Calculated properties

TmNiGa4 (space group Cmcm), (100) surface, ending in TmNiGa4 over TmNiGa4 by r²SCAN → work function 4.30 eV
α-quartz silica, N–N defect pair (N_O–N_O) by r²SCAN → lowest energy found relative to the nearest pair (charge -2, 3.56 Å apart) -0.14 eV, lowest energy found relative to the nearest pair (charge -2, 3.58 Å apart) -0.12 eV
aluminum bismuth antimonide Al2BiSb (space group I-42d, no. 122), (0 0 1) surface plane, top layer a half-occupied layer of Al, then BiSb, from the bulk band edges by r²SCAN+rVV10 → ionization potential 4.87 eV
Sr2SnO4 (space group P42/ncm), (001) surface, ending in 2 O over 2 Sr, from the bulk band edges by r²SCAN → ionization potential 4.61 eV
fluorite-type cobalt disilicide (space group Fm-3m, no. 225), B diffusing interstitially by r²SCAN (remark: The final single points moved r2SCAN's barrier by -0.30 eV, so it depends on the k-points, or on which electronic state a run finds; In r2SCAN a form with the displaced host atom further from the guest, or the host further rearranged, lies up to 0.7 eV below the lowest compact form) → migration barrier (in all three dimensions) 1.78 eV
PbTiO3 (lead titanate) (space group C2/c, no. 15), small electron polaron by r²SCAN → trapping energy 0.45 eV, level below conduction band 1.21 eV, distortion energy 0.76 eV, hopping barrier 0.03 eV
quadruple perovskite SrCu3Fe4O12 (space group Im-3, no. 204), (1 0 0) surface plane, top layer 4 O, then 4 Fe by r²SCAN → work function 6.02 eV
Ba2YAlSe5 (space group P-1), K on Ba's site, site 2i at 0.13 0.48 0.29 by r²SCAN+rVV10 with HSE06 band edges (remark: further charges may be stable) → emission width at 300 K (electron capture at charge 0) 0.43 eV
barium lutetium oxide BaLu2O4 (space group Pnma, no. 62), Ce atom occupying a Lu lattice site (Ce_Lu), site 4c at 0.07 0.25 0.39 by HSE (remark: further charges may be stable) → emission width at 300 K (hole capture at charge 0) 0.69 eV
titanium tantalum carbide TiTa5C3 (space group C2/m, no. 12), (0 0 1) surface plane, top layer Ta, then Ta2C and Ta and, on the other side, top layer C, then Ti by r²SCAN → mean surface energy 2.92 J/m², mean tensile surface stress averaged over directions 1.9 N/m
WFe4Pt (space group F-43m), (100) surface, ending in half a plane of Pt over 2 Fe by r²SCAN → surface energy 2.65 J/m2
Ca2BiO2(AsO4) (space group Cmc2_1, no. 36), neutral Ca vacancy (V_Ca), Ca-rich by r²SCAN → formation energy 9.54 eV
europium rhodium phosphide EuRh2P2 (space group I4/mmm, no. 139), (1 0 1) surface plane, top layer a half-occupied layer of Eu, then Rh by r²SCAN → tensile surface stress averaged over directions -0.8 N/m
V0.75Nb2.25B4 (space group Immm, no. 71), random substitutional alloy by r²SCAN → mixing energy 35.9 meV/atom, interaction parameter 0.447 eV per shared site, density 6.89 g/cm³, volume above Vegard's law 0.8 %
wurtzite gallium nitride, F at an interstitial site (F_i) by HSE (remark: F_i can rearrange into a lower defect) → net spin moment (charge +1) 0 μB, net spin moment (charge -1) 0 μB
Gd2Si0.25Ge0.75O5 (space group P2_1/c, no. 14), random substitutional alloy by r²SCAN → mean nearest neighbour distances (Si–O) 1.64 Å, mean nearest neighbour distances (Ge–O) 1.75 Å
C19H20O (space group Cmc2_1, no. 36), H vacancy (V_H), site 8b at 0.09 0.03 0.13 by r²SCAN+rVV10 with HSE06 band edges → transition level above valence band (+1/0) 1.07 eV, transition level below conduction band (+1/0) 3.31 eV, transition level above valence band (0/-1) 3.64 eV, transition level below conduction band (0/-1) 0.74 eV
diamond (carbon), C–Sn defect pair (C_i–Sn_C) by HSE (remark: Sn_C–C_i(+1) may not be converged) → binding energy (positive if they attract) (Sn_C(0) + C_i(+1) → Sn_C–C_i(+1)) 2.13 eV
scandium chromium nitride ScCrN2 (space group R-3m, no. 166), (10-11) surface plane, top layer a half-occupied layer of Sc, then N, from the bulk band edges by r²SCAN → electron affinity 0.75 eV
Sr2NdTaO6 (space group P21/c), N on O's site, site 4e at 0.37 0.27 0.56, in the growth that favours it most by r²SCAN with HSE06 band edges → formation energy with Fermi level in mid gap 1.78 eV
gold scandium oxide Au3ScO6 (space group P-1, no. 2), H at an interstitial site (H_i) by HSE (remark: further charges may be stable) → transition level above valence band (+1/0) 1.77 eV, transition level below conduction band (+1/0) 0.77 eV
HfZr2FeCu2Al3 (space group Amm2, no. 38), (0 1 1) surface plane, top layer Al, then ZrFeAl, Al, Cu and Hf and, on the other side, top layer Cu, then Zr by r²SCAN → mean surface energy 1.98 J/m², mean tensile surface stress averaged over directions 1.8 N/m
CaB2C2 (space group I4/mcm, no. 140), small electron polaron by r²SCAN (remark: no self-trapped carrier was found) → trapping energy 0.00 eV
Sr3WO6 (tristrontium tungstate) (space group P2_1/c, no. 14), H at an interstitial site (H_i) by r²SCAN with HSE06 band edges (remark: further charges may be stable) → transition level above valence band (+1/0) 3.55 eV, transition level below conduction band (+1/0) 0.98 eV